Relaxed structures from a DFT study of interstitial Pt at the perfect 60° dislocation in Si (Fd-3m)

They can include metastable forms and reference structures, such as a clean host or a free molecule. Learned potentials proposed many of the starting structures, and made any amorphous part.

The defect in the dipole's cell (PtSi576), relaxed in r2SCAN:
577
Lattice="18.2425 -18.9558 -1.0481 21.6862 18.9558 0.6063 0 0 15.3992" pbc="T T T"
Si 30.283 -1.783 -0.236
Si 23.845 -0.398 -0.224
Si 25.994 0.475 -0.236
Si 22.063 -3.555 -0.056
Si 17.608 -2.759 -0.072
Si 24.262 -2.741 -0.055
Si 19.832 -16.197 0.023
Si 22.116 -15.402 0.03
Si 20.037 -6.715 0.044
Si 22.244 -5.92 0.036
Si 15.463 -3.599 0.003
Si 28.583 -3.365 -0.041
Si 15.554 -15.363 0.084
Si 15.669 -13.034 0.149
Si 22.273 -13.034 0.075
Si 24.544 -12.272 0.11
Si 17.867 -12.224 0.096
Si 17.895 -9.873 0.111
Si 24.578 -9.881 0.102
Si 20.101 -9.075 0.081
Si 13.493 -6.842 0.148
Si 26.796 -6.66 0.097
Si 15.631 -5.953 0.087
Si 29.034 -5.761 0.145
Si 11.296 -3.181 0.142
Si 13.534 -9.161 0.182
Si 26.829 -9.078 0.156
Si 10.892 -0.933 0.331
Si 11.337 -9.899 0.35
Si 9.128 -6.147 0.486
Si 38.814 -0.415 0.54
Si 6.916 -6.796 0.607
Si 9.143 -3.86 0.592
Si 32.287 -2.379 0.611
Si 32.565 -0.056 0.596
Si 34.76 0.559 0.591
Si 5 -2.747 0.762
Si 35.038 2.859 0.755
Si 30.843 3.807 0.902
Si 33.023 6.748 0.896
Si 5.443 -0.41 0.977
Si 7.715 0.314 1.042
Si 1.162 0.417 0.989
Si 30.813 6.095 1.019
Si 8.404 2.625 1.135
Si 28.605 9.852 1.139
Si 29.425 0.651 1.154
Si 28.76 2.918 1.218
Si 10.841 3.3 1.336
Si 10.842 5.756 1.29
Si 26.476 6.751 1.283
Si 13.087 9.081 1.308
Si 26.419 9.085 1.281
Si 24.473 3.577 1.437
Si 17.676 5.919 1.424
Si 24.311 5.927 1.37
Si 13.092 6.651 1.351
Si 19.889 6.713 1.418
Si 19.84 9.077 1.4
Si 15.345 9.876 1.378
Si 22.052 9.877 1.372
Si 22.103 12.237 1.403
Si 15.403 12.272 1.391
Si 17.678 13.035 1.43
Si 24.311 13.062 1.352
Si 24.471 15.415 1.428
Si 15.616 2.733 1.482
Si 22.317 2.747 1.505
Si 17.825 3.553 1.497
Si 17.866 15.402 1.499
Si 20.147 16.198 1.497
Si 16.104 0.394 1.649
Si 13.967 -0.454 1.669
Si 20.537 -0.408 1.698
Si 27.316 -0.283 1.66
Si 22.722 0.405 1.689
Si 18.734 -3.564 1.87
Si 25.449 -3.511 1.933
Si 14.366 -2.806 1.922
Si 20.913 -2.756 1.851
Si 16.544 -16.224 1.995
Si 18.776 -15.394 1.966
Si 18.936 -13.034 2.013
Si 21.172 -12.236 2.003
Si 21.213 -9.869 2.007
Si 16.796 -9.09 2.043
Si 23.448 -9.082 2.019
Si 16.731 -6.739 2.013
Si 23.399 -6.704 1.975
Si 18.912 -5.923 1.963
Si 25.628 -5.888 2.009
Si 12.359 -3.912 2.046
Si 27.652 -2.621 1.987
Si 14.593 -12.249 2.087
Si 14.615 -9.916 2.106
Si 27.971 -9.904 2.101
Si 30.221 -6.573 2.118
Si 12.431 -6.195 2.125
Si 10.236 -9.174 2.311
Si 32.541 -5.895 2.277
Si 10.227 -6.872 2.37
Si 32.855 -3.547 2.499
Si 35.133 -2.756 2.45
Si 35.588 -0.409 2.52
Si 37.836 0.389 2.512
Si 31.405 0.697 2.485
Si 5.869 -5.97 2.553
Si 8.124 -2.952 2.55
Si 5.941 -3.642 2.654
Si 34.001 3.639 2.715
Si 10.843 -0.9 2.774
Si 31.795 2.972 2.816
Si 34.074 5.962 2.8
Si 2.203 -0.394 2.916
Si 4.489 0.407 2.948
Si 8.566 -0.67 2.962
Si 4.962 2.745 3.003
Si 29.727 6.81 2.981
Si 29.699 9.114 3.039
Si 7.305 3.471 3.063
Si 7.423 5.864 3.092
Si 27.709 3.597 3.234
Si 27.589 5.951 3.177
Si 9.71 6.613 3.191
Si 11.959 9.935 3.206
Si 25.325 9.906 3.199
Si 12.144 2.633 3.314
Si 14.282 5.89 3.296
Si 21.012 5.918 3.343
Si 16.518 6.702 3.335
Si 23.2 6.723 3.294
Si 16.483 9.083 3.312
Si 23.144 9.077 3.285
Si 18.723 9.868 3.325
Si 25.354 12.24 3.253
Si 21.023 13.034 3.341
Si 18.991 2.754 3.437
Si 25.578 2.779 3.37
Si 14.388 3.505 3.37
Si 21.177 3.559 3.411
Si 18.782 12.236 3.351
Si 21.213 15.394 3.412
Si 23.452 16.224 3.382
Si 12.681 0.312 3.495
Si 17.215 -0.416 3.613
Si 23.956 -0.389 3.622
Si 19.38 0.407 3.593
Si 26.149 0.479 3.596
Si 15.475 -3.597 3.848
Si 22.067 -3.552 3.804
Si 17.618 -2.76 3.785
Si 24.271 -2.741 3.823
Si 19.841 -16.191 3.881
Si 15.495 -15.422 3.933
Si 22.118 -15.39 3.883
Si 22.278 -13.024 3.926
Si 17.85 -12.247 3.949
Si 20.097 -9.082 3.931
Si 20.039 -6.718 3.892
Si 15.634 -5.951 3.942
Si 22.248 -5.919 3.887
Si 29.09 -3.305 3.929
Si 11.216 -3.001 3.853
Si 15.642 -13.069 3.993
Si 24.549 -12.26 3.959
Si 17.888 -9.887 3.961
Si 24.591 -9.867 3.952
Si 26.846 -9.065 4.008
Si 26.832 -6.64 3.955
Si 29.086 -5.747 4.022
Si 13.545 -9.178 4.063
Si 13.509 -6.87 4.054
Si 11.339 -9.898 4.209
Si 9.136 -6.102 4.321
Si 31.555 -2.635 4.256
Si 6.923 -6.765 4.446
Si 9.135 -3.803 4.412
Si 38.855 -0.422 4.424
Si 32.194 -0.323 4.394
Si 34.497 0.419 4.418
Si 5.024 -2.751 4.63
Si 34.958 2.752 4.608
Si 30.824 3.798 4.804
Si 33.025 6.752 4.757
Si 5.541 -0.423 4.871
Si 1.17 0.422 4.852
Si 30.811 6.092 4.88
Si 7.884 0.292 4.98
Si 8.436 2.63 4.996
Si 28.604 9.881 4.982
Si 10.848 5.76 5.144
Si 26.451 6.805 5.065
Si 26.409 9.127 5.094
Si 10.856 3.308 5.195
Si 24.306 5.934 5.209
Si 13.096 6.654 5.201
Si 13.087 9.083 5.157
Si 19.838 9.078 5.249
Si 15.352 9.86 5.239
Si 22.052 9.88 5.218
Si 24.316 13.061 5.201
Si 15.602 2.735 5.324
Si 22.303 2.754 5.343
Si 28.736 2.945 5.251
Si 17.817 3.55 5.339
Si 24.455 3.58 5.28
Si 17.67 5.918 5.271
Si 19.885 6.713 5.263
Si 15.405 12.246 5.259
Si 22.104 12.24 5.254
Si 17.685 13.02 5.289
Si 24.484 15.416 5.29
Si 17.934 15.382 5.4
Si 20.19 16.19 5.375
Si 13.83 -0.497 5.487
Si 20.551 -0.406 5.521
Si 15.993 0.385 5.475
Si 22.724 0.413 5.49
Si 27.266 -0.314 5.628
Si 18.735 -3.568 5.724
Si 20.912 -2.756 5.702
Si 16.527 -16.228 5.844
Si 18.767 -15.399 5.817
Si 23.408 -6.7 5.825
Si 18.918 -5.926 5.813
Si 12.282 -3.738 5.807
Si 25.531 -3.501 5.759
Si 14.362 -2.805 5.756
Si 27.79 -2.634 5.812
Si 18.932 -13.039 5.866
Si 14.6 -12.272 5.941
Si 21.17 -12.238 5.855
Si 21.215 -9.869 5.857
Si 16.798 -9.093 5.893
Si 23.452 -9.08 5.869
Si 16.738 -6.739 5.863
Si 12.382 -6.062 5.941
Si 25.642 -5.883 5.859
Si 14.629 -9.948 5.965
Si 27.974 -9.906 5.954
Si 30.229 -6.6 5.981
Si 32.523 -5.869 6.121
Si 10.239 -9.143 6.155
Si 10.218 -6.841 6.211
Si 32.654 -3.483 6.192
Si 35.013 -2.752 6.237
Si 35.507 -0.419 6.339
Si 37.785 0.389 6.343
Si 31.398 0.652 6.345
Si 5.888 -5.967 6.411
Si 8.192 -2.952 6.422
Si 29.109 0.874 6.405
Si 5.993 -3.635 6.518
Si 34.014 3.631 6.57
Si 31.828 2.944 6.671
Si 34.08 5.956 6.651
Si 2.186 -0.396 6.765
Si 4.452 0.417 6.767
Si 4.96 2.75 6.849
Si 29.712 6.852 6.822
Si 8.775 -0.727 6.917
Si 7.305 3.484 6.906
Si 7.421 5.872 6.939
Si 29.701 9.15 6.881
Si 27.573 3.879 7.033
Si 27.508 6.163 7.014
Si 9.709 6.615 7.042
Si 25.33 9.908 7.044
Si 14.281 5.883 7.149
Si 23.197 6.732 7.135
Si 23.145 9.084 7.131
Si 11.962 9.92 7.066
Si 25.368 12.243 7.1
Si 12.15 2.601 7.174
Si 25.555 2.795 7.209
Si 14.389 3.495 7.223
Si 21.01 5.922 7.187
Si 16.519 6.692 7.191
Si 16.485 9.069 7.171
Si 18.724 9.859 7.182
Si 18.779 12.226 7.212
Si 21.022 13.026 7.197
Si 23.452 16.218 7.241
Si 18.978 2.757 7.28
Si 21.162 3.563 7.251
Si 21.223 15.384 7.286
Si 17.197 -0.413 7.417
Si 12.749 0.286 7.42
Si 19.368 0.408 7.405
Si 25.951 0.445 7.44
Si 23.808 -0.397 7.465
Si 22.084 -3.557 7.638
Si 17.592 -2.757 7.619
Si 24.294 -2.734 7.642
Si 19.828 -16.201 7.734
Si 22.114 -15.401 7.736
Si 20.037 -6.721 7.743
Si 22.246 -5.922 7.734
Si 15.451 -3.596 7.698
Si 15.49 -15.433 7.792
Si 22.275 -13.032 7.778
Si 24.549 -12.266 7.812
Si 17.844 -12.25 7.799
Si 17.886 -9.891 7.811
Si 24.59 -9.871 7.804
Si 20.095 -9.084 7.781
Si 13.492 -6.834 7.847
Si 26.834 -6.64 7.807
Si 15.63 -5.948 7.785
Si 29.087 -3.296 7.819
Si 11.297 -3.179 7.842
Si 15.64 -13.081 7.852
Si 13.538 -9.151 7.882
Si 26.846 -9.066 7.859
Si 29.088 -5.748 7.878
Si 10.895 -0.93 8.031
Si 11.34 -9.879 8.051
Si 31.537 -2.633 8.11
Si 9.129 -6.14 8.187
Si 6.918 -6.79 8.31
Si 9.144 -3.855 8.292
Si 38.792 -0.42 8.277
Si 32.21 -0.325 8.277
Si 34.494 0.4 8.287
Si 5.014 -2.752 8.465
Si 34.957 2.734 8.463
Si 30.806 3.847 8.617
Si 33.028 6.772 8.596
Si 5.455 -0.414 8.68
Si 7.723 0.312 8.742
Si 1.151 0.412 8.71
Si 30.814 6.131 8.708
Si 8.409 2.624 8.835
Si 28.602 9.86 8.847
Si 29.037 0.922 8.874
Si 28.633 3.176 8.938
Si 10.845 3.299 9.037
Si 10.844 5.753 8.99
Si 26.413 6.86 8.96
Si 13.087 9.073 9.012
Si 26.389 9.164 8.972
Si 24.421 3.594 9.111
Si 17.676 5.92 9.127
Si 24.284 5.947 9.061
Si 13.095 6.647 9.053
Si 19.891 6.711 9.116
Si 19.843 9.073 9.102
Si 15.346 9.87 9.085
Si 22.057 9.873 9.071
Si 22.107 12.231 9.105
Si 15.392 12.264 9.104
Si 17.668 13.029 9.139
Si 24.318 13.048 9.051
Si 24.491 15.402 9.133
Si 15.616 2.735 9.18
Si 22.273 2.759 9.189
Si 17.825 3.555 9.195
Si 17.835 15.399 9.216
Si 20.128 16.192 9.209
Si 16.108 0.397 9.345
Si 22.642 0.414 9.349
Si 13.971 -0.451 9.367
Si 20.481 -0.411 9.374
Si 27.147 -0.287 9.395
Si 20.882 -2.759 9.519
Si 18.712 -3.572 9.552
Si 25.507 -3.493 9.603
Si 14.364 -2.803 9.622
Si 16.51 -16.238 9.705
Si 18.753 -15.402 9.667
Si 18.924 -13.041 9.715
Si 21.164 -12.239 9.703
Si 21.211 -9.871 9.706
Si 16.786 -9.101 9.74
Si 23.448 -9.08 9.717
Si 16.722 -6.748 9.709
Si 23.402 -6.7 9.671
Si 18.902 -5.931 9.657
Si 25.635 -5.877 9.702
Si 12.358 -3.909 9.747
Si 27.751 -2.598 9.664
Si 14.574 -12.267 9.782
Si 14.605 -9.93 9.802
Si 27.972 -9.913 9.803
Si 30.221 -6.606 9.833
Si 12.433 -6.191 9.826
Si 10.238 -9.164 10.014
Si 32.512 -5.867 9.977
Si 10.229 -6.864 10.072
Si 32.617 -3.482 10.062
Si 34.973 -2.746 10.1
Si 31.122 0.691 10.104
Si 35.423 -0.408 10.246
Si 37.729 0.385 10.215
Si 5.871 -5.971 10.259
Si 8.132 -2.952 10.255
Si 5.951 -3.644 10.36
Si 33.958 3.606 10.399
Si 10.851 -0.899 10.477
Si 31.753 2.925 10.485
Si 34.056 5.937 10.489
Si 2.217 -0.403 10.615
Si 4.499 0.404 10.646
Si 8.575 -0.669 10.664
Si 4.967 2.743 10.702
Si 29.727 6.809 10.689
Si 29.705 9.115 10.744
Si 7.309 3.469 10.762
Si 7.424 5.861 10.792
Si 27.542 3.85 10.861
Si 27.515 6.141 10.864
Si 9.71 6.607 10.892
Si 11.959 9.915 10.917
Si 25.321 9.914 10.926
Si 12.149 2.632 11.017
Si 25.506 2.821 11.048
Si 14.286 5.889 10.999
Si 21.007 5.92 11.048
Si 16.521 6.704 11.042
Si 23.192 6.729 10.999
Si 16.482 9.087 11.021
Si 23.141 9.08 10.99
Si 18.726 9.864 11.029
Si 25.355 12.243 10.967
Si 21.024 13.027 11.041
Si 18.983 2.754 11.141
Si 14.394 3.504 11.073
Si 21.165 3.562 11.116
Si 18.779 12.232 11.054
Si 21.219 15.387 11.105
Si 23.461 16.213 11.079
Si 12.689 0.313 11.198
Si 25.928 0.495 11.24
Si 17.209 -0.418 11.315
Si 23.795 -0.39 11.286
Si 19.372 0.407 11.297
Si 24.196 -2.739 11.439
Si 15.474 -3.6 11.546
Si 22.016 -3.567 11.458
Si 17.616 -2.763 11.479
Si 19.838 -16.194 11.57
Si 15.446 -15.434 11.634
Si 22.116 -15.392 11.576
Si 22.276 -13.027 11.622
Si 17.829 -12.257 11.647
Si 24.586 -9.872 11.65
Si 20.085 -9.093 11.628
Si 20.023 -6.73 11.587
Si 15.632 -5.955 11.641
Si 22.229 -5.929 11.575
Si 11.222 -3 11.558
Si 15.618 -13.084 11.692
Si 24.547 -12.263 11.656
Si 17.875 -9.898 11.659
Si 26.84 -9.07 11.705
Si 26.818 -6.648 11.65
Si 29.064 -5.749 11.717
Si 29.024 -3.303 11.665
Si 13.542 -9.185 11.761
Si 13.508 -6.875 11.753
Si 11.339 -9.908 11.906
Si 9.138 -6.1 12.025
Si 31.471 -2.585 11.968
Si 9.14 -3.801 12.118
Si 38.836 -0.422 12.085
Si 34.278 0.439 12.143
Si 6.927 -6.768 12.152
Si 31.841 -0.229 12.206
Si 5.027 -2.751 12.33
Si 34.893 2.738 12.316
Si 1.159 0.42 12.527
Si 30.863 3.745 12.518
Si 33.024 6.741 12.451
Si 5.549 -0.424 12.569
Si 30.826 6.049 12.576
Si 7.89 0.292 12.68
Si 8.44 2.63 12.696
Si 28.674 3.111 12.696
Si 28.608 9.877 12.69
Si 10.85 5.759 12.845
Si 26.443 6.822 12.83
Si 26.408 9.139 12.833
Si 10.859 3.307 12.896
Si 24.297 5.947 12.92
Si 13.099 6.652 12.905
Si 13.089 9.08 12.863
Si 15.343 9.887 12.941
Si 22.054 9.876 12.926
Si 24.318 13.055 12.915
Si 15.606 2.732 13.031
Si 17.821 3.547 13.049
Si 24.435 3.596 12.987
Si 17.673 5.915 12.977
Si 19.888 6.71 12.973
Si 19.84 9.075 12.953
Si 22.106 12.236 12.956
Si 15.388 12.289 12.962
Si 17.674 13.032 12.983
Si 17.88 15.397 13.03
Si 24.488 15.411 12.993
Si 20.157 16.192 13.036
Si 22.29 2.756 13.053
Si 13.836 -0.499 13.192
Si 20.532 -0.41 13.238
Si 27.021 -0.321 13.189
Si 16 0.382 13.185
Si 22.696 0.414 13.216
Si 28.937 0.908 13.207
Si 18.731 -3.574 13.419
Si 25.336 -3.538 13.379
Si 20.907 -2.76 13.391
Si 27.497 -2.657 13.378
Si 16.529 -16.219 13.528
Si 18.767 -15.398 13.504
Si 21.166 -12.244 13.55
Si 23.377 -6.72 13.518
Si 18.911 -5.934 13.511
Si 25.599 -5.905 13.539
Si 12.288 -3.744 13.511
Si 14.37 -2.809 13.46
Si 18.929 -13.039 13.559
Si 14.557 -12.312 13.641
Si 21.204 -9.878 13.554
Si 16.782 -9.11 13.592
Si 23.437 -9.095 13.565
Si 16.729 -6.752 13.562
Si 12.383 -6.069 13.642
Si 14.608 -9.977 13.663
Si 27.972 -9.901 13.652
Si 30.223 -6.58 13.671
Si 32.516 -5.81 13.838
Si 10.24 -9.156 13.854
Si 10.219 -6.852 13.912
Si 32.727 -3.403 13.871
Si 35.066 -2.717 13.907
Si 35.506 -0.372 13.98
Si 37.791 0.398 14.001
Si 5.887 -5.965 14.112
Si 8.189 -2.952 14.125
Si 5.989 -3.634 14.22
Pt 30.834 0.371 14.347
Si 33.876 3.536 14.278
Si 34.027 5.881 14.348
Si 2.183 -0.394 14.443
Si 31.694 2.683 14.403
Si 4.45 0.418 14.455
Si 4.96 2.751 14.543
Si 29.734 6.821 14.519
Si 8.771 -0.727 14.62
Si 7.305 3.485 14.602
Si 7.421 5.873 14.636
Si 29.705 9.125 14.58
Si 27.655 3.726 14.743
Si 27.56 6.048 14.719
Si 9.71 6.618 14.74
Si 23.148 9.081 14.841
Si 11.962 9.932 14.765
Si 25.336 9.896 14.781
Si 25.37 12.236 14.82
Si 12.15 2.6 14.875
Si 25.564 2.797 14.901
Si 14.389 3.493 14.927
Si 14.281 5.881 14.851
Si 21.016 5.917 14.899
Si 16.516 6.696 14.889
Si 23.202 6.728 14.854
Si 16.482 9.077 14.863
Si 18.721 9.864 14.878
Si 18.778 12.232 14.9
Si 21.019 13.029 14.89
Si 23.436 16.223 14.925
Si 18.99 2.752 14.992
Si 21.176 3.556 14.973
Si 21.202 15.389 14.956
Si 17.207 -0.416 15.132
Si 12.746 0.284 15.121
Si 19.382 0.404 15.133
